Computed values

HfTi3N4 [C2/m], -1% biaxial strain in the (100) plane
functional: GFN1-xTB (tight binding)
volume per atom: 9 Å3/atom

AlPtW3Nb3 [R3, #146]
functional: DFT-PBEsol
ΔEf: -0.2 eV per atom

InKSe2 [I-42d, #122]
functional: DFT-PBEsol
theoretical density: 4.078 g/cc
average nearest-neighbour interatomic distance: 2.746 Å
cell parameter a: 7.505 Å
c-axis lattice parameter: 9.016 Å
average distance from the K site to its 4 nearest neighbors: 3.235 Å

PtS2 [P-3m1, #164], +0.8% biaxial strain in the (0001) plane
functional: PBE+D3(BJ)
lowest zone-center optical phonon frequency (negative if imaginary): 289.4 cm⁻¹

Al3Ga3N5As [Cm, #8], -1% biaxial strain in the (001) plane
functional: DFT-PBE
distance from Ga to its farthest first-shell neighbor: 2.043 Å
εzz (z normal to the (001) plane): 0.796 %

ordered GaP0.25As0.5Sb0.25 [Cm, #8]
functional: PET-MAD-S 1.6+D3(BJ) (machine-learned potential)
lowest zone-center optical phonon frequency (negative if imaginary): 57.62 cm⁻¹

ordered Ta0.5Nb0.5C [P-6, #174], -2.4% biaxial strain in the (0001) plane
functional: DFT-PBEsol
remark: doubtful: the cell may not be fully relaxed
c-axis lattice parameter: 6.106 Å
theoretical density: 10.70 g/cc
average nearest-neighbour interatomic distance: 2.143 Å
min. Ta–1NN distance: 2.131 Å
distance from Ta to its farthest first-shell neighbor: 2.166 Å
εzz (z normal to the (0001) plane): 1.717 %

TaMn2 [P63/mmc]
functional: DFT-PBEsol
remark: without LO-TO splitting
maximum zone-center phonon frequency (no LO-TO splitting): 321 cm⁻¹